Simulation summary

At the r²SCAN on HSE06 geometries level, a Ge substitutional on Al adjacent to a Ti substitutional on Al (GeAl–TiAl) in w-aluminum nitride (charge +1, spin 1/2, about Cs symmetry, nucleus: Ti with 4 N at 1.95 to 2.11 Å, part of the defect and with the most spin) (remark: transition-metal guests' couplings missed their lab check; much of the isotropic part may be the PAW potential's error; the orbital term is left out, and may be large; in a test radical the isotropic part was over 25% off the all-electron value) shows an isotropic HFCC of titanium-47 of 23.3 MHz. At the hybrid DFT (HSE06) level, a N substitutional on O adjacent to a N substitutional on O (NO–NO) in anatase titanium dioxide (charge +1, spin 1/2, about Cs symmetry, nucleus: Ti with 5 O at 1.93 to 2.01 Å and 1 N at 2.05 Å, 2.05 Å from the atom with the most spin) (remark: hardly checked against measurements for such a metal; this charge is never the stable one; much of the isotropic part may be the PAW potential's error; the orbital term is left out, and may be large) shows an isotropic HFCC of titanium-47 of 9.70 MHz. According to PBEsol on HSE06 geometries, a vanadium substitutional on Ti in tetragonal strontium titanate [I4/mcm, No. 140] (charge 0, spin 1/2, about C1 symmetry, nucleus: Ti with 6 O at 1.87 to 2.05 Å, 3.87 Å from the atom with the most spin, mean of 2 alike) (remark: hardly checked against measurements for such a metal; some of the distortion may be the host's own) has an isotropic HFCC of titanium-47 of 2.02 MHz and an axial component of the ⁴⁷Ti hyperfine tensor, (A∥ − a_iso)/2 of 0.58 MHz.